First-principles data

| compound | space group | system | theory | result |
|---|---|---|---|---|
| MoNi4As2 | P42/mnm | - | r²SCAN | bulk modulus 206 GPa |
| B2 RhZn | - | pair: Rh Zn | a learned potential, in random cells that it relaxed and DFT didn't | ordering energy by a learned potential, in cells that it relaxed and DFT didn't 216 meV per atom |